At the DFT-PBE level, a Zr-on-Hf substitution in CaHfAs2 [R-3m] (in-plane biaxial strain of -0.5%, (0001) orientation (pseudocubic {111}), 1-in-7 substitution) shows a DOS within ~0.4 eV of EF of 0.172 states/eV per atom. At the optB88-vdW level, a (010) slab of ordered Zr0.5Ti0.5Si2 [P21/m] (film 7.3 angstroms in thickness) shows a DOS within ~0.2 eV of EF of 0.448 states/eV per atom. According to r²SCAN+D3(BJ)+SOC, a sheet of Sb6SSe4Te4 [Cm] (1 layer) (remark: doubtful: it includes the strain energy of another functional's geometry) has a formation enthalpy of -0.15 eV/atom. At the revPBE level, a (101) slab of dimanganese boride [I4/mcm] (film 8.0 angstroms in thickness) (remark: doubtful) shows a work function of 4.40 eV. At the DFT-PBE level, a Ga-on-Si substitution (site 5 of 5) in ordered Si0.5Sn0.5 [R3m] (dopant: Ga, 20%) shows a DOS within ~0.4 eV of EF of 0.249 states/eV per atom. According to DFT-PBE, a (001) slab of ferrite (iron) (film 14.2 angstroms in thickness) has a net spin moment of 2.43 μB/atom. According to DFT (LDA), AlIn [P4/mmm] (remark: doubtful: it includes the strain energy of another functional's geometry) has a formation enthalpy of 0.16 eV/atom. At the mBJ level, InAl3AsPSb2 [Pmm2] shows a calculated largest energy gap near the Fermi level of 1.159 eV and a calculated energy gap between occupied and unoccupied states of 1.159 eV. At the DFT-PBE level, a neutral vacant S site (site 5 of 7) in NbW3S7Se [P3m1] (36-atom host supercell, chemical potentials taken from the elemental phases) (remark: doubtful: it includes the strain energy of another functional's geometry) shows a defect formation energy of 3.13 eV. According to DFT-PBE, NaLi2N3C3O3 [Cm] (remark: doubtful) has a harmonic average of the effective mass of holes over crystal directions of 2.496 m_0. According to MACE-MPA-0 (machine-learned potential), B3NP2 [Imm2] has a formation enthalpy of -0.33 eV/atom. At the PBE+D3(BJ) level, a 2D slab of ScVAs2Br2 [Pm] (1-layer) (remark: doubtful) shows an ionization potential of 5.13 eV. Experiment gives In2O3 (Ia-3) an electron affinity of 4.5 eV. According to HSE06@PBE, a (100) slab of indium(III) oxide [C2/m] (film 17.4 angstroms in thickness) has an electron affinity (EA) of 5.33 eV. At the GLLB-SC level, the (11-20) surface of AgScS2 [R3m] (5.6 Å film) shows a calculated band gap Eg of 3.28 eV. When MgFe2O4 (spinel, Fd-3m) is measured, the ordered moment is 2.48 μB (for Fe, Fe3+ on octahedral B site, 14 mol% Mg on A sites, neutron diffraction). At the DFT-r2SCAN level, MgFe2O4 [Imma] shows a highest spin moment of any atom of 4.084 μB. According to rev-vdW-DF2, a 2D slab of MnBi2Se2Te2 [R3m] (1-layer) has a net spin moment of 0.71 μB/atom.